(001)-oriented cubic potassium iodide surface [Fm-3m, No. 225], 10.5 Å film; HSE06@PBE; computed band gap E_g: 4.94 eV [experiment: bulk KI (rocksalt, Fm-3m): band gap = 6.0 eV]
Pb4SnS4Se [I4mm], (100) surface, 4.3 Å film; HSEsol; computed band gap E_g: 2.22 eV
trigonal PtPBr [P3m1, No. 156], O substitutional on P, 1 in 9; rev-vdW-DF2; electronic density of states near the Fermi level (within about 0.4 eV): 0.229 states/eV per atom
Mg5Al3 [Amm2], Cd substituting for Al (site 2 of 3), 1 in 24; PBE+D3(BJ); electronic density of states near the Fermi level (within about 0.4 eV): 0.407 states/eV per atom
(100)-oriented orthorhombic zinc tin nitride surface [Pca2₁, No. 29], 11.8 Å film; PBE+D3(BJ); E_vac − E_VBM: 5.07 eV
trigonal Ti₂HfCN₂ [P-3m1, No. 164], Mo substitutional on Ti, 1 in 8; DFT (LDA); substitution energy E_sub: 2.18 eV
hexagonal ScNbInC [P6₃mc, No. 186], neutral vacancy on the Nb sublattice, 32-atom cell, from the pure elements; DFT-r2SCAN; defect formation energy: 5.01 eV
(001)-oriented monoclinic W₂MoSi₆ surface [C2/m, No. 12], 13.4 Å film; DFT-PBE; E_surf: 2.72 J m-2
tetragonal ordered Si₀.₂₅Ge₀.₇₅ [P-4m2, No. 115], neutral interstitial Cu atom, 32-atom cell; DFT-r2SCAN; computed energy of the lowest unoccupied state relative to the highest occupied state: 0.000 eV
Cu2AgTeS3Cl [Cm]; DFT-PBE (remark: doubtful); directionally averaged hole effective mass (harmonic mean): 1.013 m_0
monoclinic SnGe₂Si₉ [Cm, No. 8]; rev-vdW-DF2 (remark: doubtful: it includes the strain energy of another functional's geometry); ΔH_f: 0.05 eV atom⁻¹
B20 RuGe; PET-OMAD-S (machine-learned potential); ΔH_f: -0.33 eV atom⁻¹
In5PAs2Sb2 [R3m]; DFT-PBE; cell parameter a: 4.470 angstrom; c-axis lattice parameter: 54.86 angstrom; calculated density: 5.240 g cm⁻³; average nearest-neighbor distance: 2.703 angstrom; shortest interatomic distance: 2.580 angstrom
TlAuP2 [R3m], neutral Au vacancy, 28-atom cell, from the pure elements; optB88-vdW (remark: doubtful: it includes the strain energy of another functional's geometry); defect formation energy: -0.90 eV
monoclinic ordered BiSbS₀.₅TeSe₁.₅ [Cm, No. 8]; HSE06@PBE (remark: doubtful: the step to a band edge, which was taken from another method's bands, may not hold here); computed band gap E_g: 0.00 eV
(001)-oriented C54 titanium disilicide surface [Fddd, No. 70], 4.3 Å film; DFT-PBE; average nearest-neighbor distance: 2.486 angstrom; slab thickness between the outermost nuclei: 2.229 angstrom; shortest interatomic distance: 2.452 angstrom
ScInN2, (110) film, about 9 Å thick ({100} on the underlying cubic axes), with Y for the outermost Sc; DFT-PBEsol; average nearest-neighbor distance: 2.253 angstrom; z_max − z_min of the atomic positions: 7.082 angstrom; distance from a substituted site to the nearest host atom in the film: 2.286 angstrom
(11-20)-oriented hexagonal CaCdGeP₂ surface [P6₃mc, No. 186], 7.9 Å film; DFT-PBEsol; E_surf: 0.71 J m-2
Ti5Te4 [I4/m], neutral Te-on-Ti antisite (12-fold site), 27-atom cell; DFT-PBE; electronic density of states near the Fermi level (within about 0.4 eV): 0.877 states/eV per atom
Hf6ZrN7 [C2/m]; DFT (LDA) (remark: doubtful: it includes the strain energy of another functional's geometry); ΔH_f: -2.13 eV atom⁻¹
InBP2 [P3m1], (11-20) surface, 3.7 Å film; DFT (LDA) (remark: doubtful: it includes the strain energy of another functional's geometry); E_surf: 0.28 J m-2
Ni6MoSi6 [P6/mmm], (10-11) surface, 7.4 Å film; DFT-PBE; average nearest-neighbor distance: 2.332 angstrom; slab thickness between the outermost nuclei: 5.941 angstrom; shortest interatomic distance: 2.253 angstrom
monoclinic ordered MoSSe₀.₂₅Te₀.₇₅ [Pm, No. 6], neutral vacancy on the Te sublattice (site 3 of 3), 24-atom cell, from the pure elements; DFT-r2SCAN (remark: doubtful: it includes the strain energy of another functional's geometry); defect formation energy: 2.06 eV
TiVGe2Si2 [F222], (110) surface, 4.2 Å film; MACE-MPA-0 (machine-learned potential); E_surf: 1.30 J m-2